{"formula": "rhombohedral Cu₃Se₂", "sg": "R32", "xc": "LAK", "density of states within about 0.2 eV of the Fermi level [states/eV per atom]": 0.858}
{"formula": "monoclinic GeSeTe", "sg": "C2/m", "xc": "HSE06", "density of states within about 0.2 eV of the Fermi level [states/eV per atom]": 0.286}
{"formula": "trigonal Ti₆Sc₂O", "sg": "P-3m1", "xc": "r²SCAN+D3(BJ)", "density of states within about 0.2 eV of the Fermi level [states/eV per atom]": 0.853}
{"formula": "tetragonal ordered Mg₀.₂₅Cd₀.₇₅O", "sg": "I4/mmm", "xc": "PBEsol+D3(BJ)", "density of states within about 0.2 eV of the Fermi level [states/eV per atom]": 0.101}
{"formula": "trigonal Mo₂Al", "sg": "P-3m1", "xc": "LDA", "density of states within about 0.2 eV of the Fermi level [states/eV per atom]": 0.497, "mean Fermi velocity [10⁵ m/s]": 5.912, "Drude plasma energy (mean over directions) [eV]": 5.815, "Drude plasma energy (in the basal plane) [eV]": 6.129, "Drude plasma energy (along c) [eV]": 5.131, "resistivity times mean free path, ρλ (mean over directions) [10⁻¹⁶ Ω m²]": 9.698}
{"formula": "cubic CuPbBi", "sg": "F-43m", "case": "under 3 GPa", "xc": "LDA", "density of states within about 0.2 eV of the Fermi level [states/eV per atom]": 0.304, "mean Fermi velocity [10⁵ m/s]": 6.084}
{"formula": "tetragonal PtAu₃", "sg": "P4/mmm", "xc": "TPSS", "density of states within about 0.2 eV of the Fermi level [states/eV per atom]": 0.411, "mean Fermi velocity [10⁵ m/s]": 7.745}
{"formula": "orthorhombic Nb₄Au", "sg": "Fmmm", "xc": "LDA", "density of states within about 0.2 eV of the Fermi level [states/eV per atom]": 0.913}
{"formula": "orthorhombic LaYCu₂Al₆", "sg": "Amm2", "xc": "mBEEF", "density of states within about 0.2 eV of the Fermi level [states/eV per atom]": 0.252}
{"formula": "PdIn", "sg": "Pm-3m", "case": "+0.75% uniaxial strain along [111]", "xc": "r²SCAN", "density of states within about 0.2 eV of the Fermi level [states/eV per atom]": 0.311, "mean Fermi velocity [10⁵ m/s]": 11.13, "energy relative to the unstrained cell [meV/atom]": 0.264, "uniaxial stress, positive in tension [GPa]": 0.903}
{"formula": "orthorhombic VRh", "sg": "Cmmm", "case": "(100)-plane biaxial strain: +4.5%, cell clamped out of plane", "xc": "r²SCAN", "density of states within about 0.2 eV of the Fermi level [states/eV per atom]": 0.543, "mean Fermi velocity [10⁵ m/s]": 2.972, "energy relative to the unstrained cell [meV/atom]": 81.80, "mean in-plane stress, positive in tension [GPa]": 19.55}
{"formula": "hexagonal LaPdSi", "sg": "P-6m2", "case": "under uniaxial strain of +2.4% in the [1-100] direction, other dimensions fixed", "xc": "r²SCAN", "density of states within about 0.2 eV of the Fermi level [states/eV per atom]": 0.721, "mean Fermi velocity [10⁵ m/s]": 3.952, "energy relative to the unstrained cell [meV/atom]": 6.008, "uniaxial stress, positive in tension [GPa]": 3.400}
{"formula": "tetragonal MgSc₃Cu₂", "sg": "P4/mmm", "xc": "HISS+SOC", "density of states within about 0.2 eV of the Fermi level [states/eV per atom]": 0.464}
{"formula": "tetragonal Sc₂NiAl", "sg": "P4/mmm", "case": "constrained to the Sc₂NiIn lattice", "xc": "LDA", "density of states within about 0.2 eV of the Fermi level [states/eV per atom]": 0.688}
{"formula": "hexagonal TiSe₂", "sg": "P6₃mc", "case": "(0001)-plane biaxial strain: +1.6%", "xc": "r²SCAN", "density of states within about 0.2 eV of the Fermi level [states/eV per atom]": 0.243}
{"formula": "hexagonal Nb₂N", "sg": "P6₃/mmc", "xc": "LDA", "density of states within about 0.2 eV of the Fermi level [states/eV per atom]": 0.506}